Crystal	Symmetry	Functional	Density [g/cm^3]	Formation energy with respect to competing phases [meV/atom]
Bi2Sn2Te5	P-3m1	optB86b-vdW	7.12	9